Calculated properties

crystal; symmetry; theory; remark; formation energy [eV/atom]
InLi7O4; Pmmm; PBE+D3(BJ); -; -1.50
trigonal ordered HfS0.5SeTe0.5; P3m1; rSCAN; doubtful: it includes the strain energy of another functional's geometry; -1.26
AlBSb2; P-6m2; r²SCAN+rVV10; doubtful: it includes the strain energy of another functional's geometry; 0.94
trigonal RuIrCo; P3m1; SevenNet-l3i5 (machine-learned potential); -; 0.05